Simulation summary

DFT (PBE) predicts that trigonal Pt$_{5}$Sn (space group P$\bar{3}$m1) has a volume of 16 Å³ per atom.

DFT (r2SCAN) gives monoclinic Ca$_{4}$CoO$_{5}$ (space group P2$_{1}$/m) a volume of 13 Å³ per atom.

DFT (r2SCAN) gives tetragonal GdYb$_{2}$SnN (space group P4/mmm) a volume of 22 Å³ per atom.

hybrid DFT (HSE06) gives BeAlBO₄ (space group R3, no. 146) a volume of 9 Å³ per atom.

r²SCAN+rVV10 gives trigonal BeNi$_{2}$O$_{5}$ (space group P3m1) a volume of 9 Å³ per atom.

DFT (r2SCAN) predicts that cubic Li$_{2}$Ba (space group Fd$\bar{3}$m) has a volume of 36 Å³ per atom.

DFT (r2SCAN) gives tetragonal GdAgSb$_{2}$ (space group P4/nmm) a volume of 25 Å³ per atom.

DFT (r2SCAN) predicts that orthorhombic Cs$_{2}$Ag$_{2}$MnTe$_{4}$ (space group C222) has a volume of 36 Å³ per atom.

r²SCAN+D3 gives AgYTe2 (space group R3m) a volume of 32 Å³ per atom.

DFT (r2SCAN) predicts that hexagonal NdMn$_{6}$Ge$_{6}$ (space group P6/mmm) has a volume of 15 Å³ per atom.

r²SCAN+D4 predicts that orthorhombic LiGaTe$_{2}$ (lithium gallium telluride) (space group Pna2$_{1}$) has a volume of 30 Å³ per atom.

r²SCAN+U predicts that monoclinic Fe$_{3}$V$_{2}$O$_{8}$ (space group C2/m) has a volume of 11 Å³ per atom.

DFT (PBE) gives rhombohedral Ti$_{3}$Pt$_{4}$ (space group R$\bar{3}$) a volume of 16 Å³ per atom.

hybrid DFT (HSE06) predicts that RbLa3O4F2 (space group P-3m1) has a volume of 18 Å³ per atom.

DFT (r2SCAN) predicts that tetragonal YbNiBiF (space group P4/nmm) has a volume of 19 Å³ per atom.

r²SCAN+rVV10 predicts that PbF3 (space group P1) has a volume of 14 Å³ per atom.